Computed values

FeSi-type cobalt monosilicide, neutral C interstitial, simulation box of 32 atoms by mBJ => theoretical energy separation between the highest filled and lowest empty states 0.000 eV
Ge3Si3N8 (space group Pm), C substituting for N (site 1 of 8), 1 in 16 by PBE0@PBE => theoretical energy separation between the highest filled and lowest empty states 2.561 eV, total spin magnetic moment of the cell 1 μB, maximum local spin moment 0.234 μB